Computed values

Within BLYP, trigonal YGeTaO<sub>6</sub> (space group P312) (remark: doubtful: it includes the strain energy of another functional's geometry) is found to have an energy per atom referenced to the P-31c atomic arrangement of 1.837 meV atom⁻¹.